Crystal & Space group & System & Method & Result \\
\hline
Pb2Sr2O3S & Fmm2, orthorhombic & -0.8% biaxial strain in the (001) plane & rev-vdW-DF2 & volume 21.1 Å³/atom \\
CrLaRbO4 & Pbcm, orthorhombic & - & PBE+U & net magnetic moment 0.00 μB/atom \\
GeSi2N4 & I-42d, tetragonal & - & mBJ & calculated smallest direct gap 4.156 eV \\
Pb3SeTe2 & P-3m1, trigonal & - & PBEsol & volume 31.7 Å³/atom \\
rock-salt magnesium sulfide & Fm-3m, cubic & - & PBE & calculated band gap 2.77 eV \\
Nb3AsP2 & Cc & - & PET-OMat-S (machine-learned potential) & lowest optical phonon at the zone centre (negative if imaginary) 129.7 cm⁻¹ \\
FeCoPt3Ni3 & Pmm2 & - & PW91 & net magnetic moment 1.03 μB/atom \\
In3SbBi2 & Pmm2, orthorhombic & -2% biaxial strain in the (001) plane & PBE+D3 & volume 30.2 Å³/atom \\
ordered Sn0.2Ge0.8Te & Cm, monoclinic & -1.2% biaxial strain in the (001) plane & PBE & volume 28.7 Å³/atom \\
NbMn2Al & Fm-3m & - & SevenNet-l3i5 (machine-learned potential) & lowest optical phonon at the zone centre (negative if imaginary) 103.9 cm⁻¹ \\
ordered Na0.5Li0.5GaSe2 & C222_1, orthorhombic & on the lattice of NaLiAl2Se4 & PBEsol & calculated band gap 1.92 eV \\
BiAgSr & P6_3/mmc, hexagonal & +2.25% shear strain between [11-20] and [0001] & PET-MAD-S 1.6 (machine-learned potential) & energy relative to the unstrained cell 1.045 meV/atom; shear stress 0.481 GPa \\
zinc-blende Si0.5Sn0.5 & - & - & CHGNet 0.3.0 (machine-learned potential) & shear modulus (Hill average) 12.79 GPa; Young's modulus (Hill average) 36.36 GPa; energy relative to the P3m1 structure 1.97 meV/atom; Poisson's ratio (Hill average) 0.422; Vickers hardness (empirical estimate) 1.931 GPa; longitudinal speed of sound in a polycrystal 4.641 km/s \\
In4Se3S & P3m1 & - & GW (G0W0 from PBE) & calculated band gap 1.01 eV \\
ordered Mg0.25Zn0.75S & Pm, monoclinic & - & r2SCAN & volume 20.3 Å³/atom \\
Cd2SSe & P-4m2 & -3% biaxial strain in the (001) plane & PET-OMat-S (machine-learned potential) & volume 27.4 Å³/atom \\